DFT-r2SCAN run on NaY3Se4 (space group I4/mmm, no. 139) finished: bulk modulus = 70 GPa